Computed values

- an interstitial O2 molecule in amorphous In-Ga-Zn oxide (In:Ga:Zn = 1:2:1), at a site beside a void where it rests at charge 0 as a triplet O2 molecule, with O bonded to no metal, and O bonded to no metal, Fermi level at the conduction band minimum, against O2 gas: HSE06 (relaxed in HSE06) (remark: a learned potential made the glass; not checked against measurements, and a related check on crystals missed; without dispersion; one site in one model) defect formation energy E^f[X^q] for q = 0 0.55 eV, defect formation energy E^f[X^q] for q = -1 -0.03 eV, defect formation energy E^f[X^q] for q = -2 -0.28 eV
- Rh(cyclo[CCH2CH2CHCHCH2CH2CH])Cp adsorbed on Rh(211): rev-vdW-DF2 (remark: this method missed its lab check; some starts fell apart, so it may be short-lived) formation energy E$_f$ with respect to solid rhodium and gaseous CH$_4$ and H$_2$ 9.77 eV
- single water molecule incorporated molecularly or as two hydroxyl groups in melt-quenched amorphous InGaZnO$_4$ (270 K/ps), at a site beside a void where it rests at charge 0 as two hydroxyls, with O bonded to Zn at 2.12 Å, In at 2.20 Å, In at 2.26 Å, and O bonded to Zn at 1.92 Å, In at 2.10 Å, Fermi level at the conduction band minimum, against water vapour: HISS (remark: a learned potential made the glass; not checked against measurements, and a related check on crystals missed; without dispersion; one site in one model) defect formation energy E^f[X^q] for q = 0 -2.05 eV
- CH$_3$NCH adsorbate on a Sc/Si-terminated ScSi(010) slab (bulk axes c < a < b): r2SCAN+rVV10//rev-vdW-DF2 (remark: the same calculation in rev-vdW-DF2 missed its lab check) formation energy taking CH$_4$(g), NH$_3$(g) and H$_2$(g) as reference states 2.12 eV
- CH2C adsorbed on Si-terminated NbSi2(10-12): r2SCAN+rVV10//rev-vdW-DF2 (remark: the same calculation in rev-vdW-DF2 missed its lab check) formation energy relative to CH$_4$(g) and H$_2$(g) 2.09 eV
- oxygen vacancy (V_O) in amorphous gallium zinc oxide with Ga:Zn = 1:5, mean over sites, E$_F$ = E$_c$, versus ½O$_2$: HSE06 (relaxed in HSE06) (remark: a learned potential made the glass; not checked against measurements) defect formation energy E^f[X^q] for q = +2 4.21 eV, defect formation energy E^f[X^q] for q = 0 3.43 eV
- Al(N(CH$_3$)$_2$)3Cl* on Al$_3$Sc(111) with mixed Al/Sc termination: RPBE//rev-vdW-DF2 (remark: the same calculation in rev-vdW-DF2 missed its lab check) formation energy referenced to solid Al and gas-phase CH$_4$, NH$_3$, HCl and H$_2$ 5.11 eV
- CH$_3$N/RuSi(110) (CsCl-type, Ru/Si-terminated): optB88-vdW//rev-vdW-DF2 (remark: the same calculation in rev-vdW-DF2 missed its lab check) formation energy taking CH$_4$(g), NH$_3$(g) and H$_2$(g) as reference states 0.54 eV
- CCHC adsorbed on the Co (0001) facet: optB88-vdW//rev-vdW-DF2 (remark: the same calculation in rev-vdW-DF2 missed its lab check) formation energy relative to CH$_4$(g) and H$_2$(g) 4.20 eV
- Co/Si-terminated CoSi(100) with adsorbed SiCH2CHCH2: r2SCAN+rVV10//rev-vdW-DF2 (remark: the same calculation in rev-vdW-DF2 missed its lab check; the slab's lower magnetic state isn't used) formation energy taking CH$_4$(g), SiH$_4$(g) and H$_2$(g) as reference states 1.74 eV
- chlorine substituting for oxygen in amorphous indium zinc oxide with In:Zn = 5:1, in place of an O atom that had three In neighbors at 2.10, 2.11 and 2.15 Å, Fermi level at the bottom of the conduction band, with 1/2 Cl$_2$ and 1/2 O$_2$ as references: DD-PBE0 (remark: a learned potential made the glass; not checked against measurements; one site in one model; may include the glass's own relaxation) defect formation energy E^f[X^q] for q = +1 1.20 eV
- one added water molecule (whole or as two hydroxyls) in amorphous In-Zn oxide (In:Zn = 1:5), at a site beside a void where it rests at charge 0 as two hydroxyls, with O bonded to Zn at 1.94 Å, Zn at 2.08 Å, Zn at 2.12 Å, and O bonded to Zn at 1.95 Å, Zn at 1.99 Å, Zn at 2.44 Å, Fermi level at the conduction band minimum, against water vapour: HISS (remark: a learned potential made the glass; not checked against measurements, and a related check on crystals missed; without dispersion; one site in one model; includes a lasting rearrangement of the glass) defect formation energy E^f[X^q] for q = 0 -1.62 eV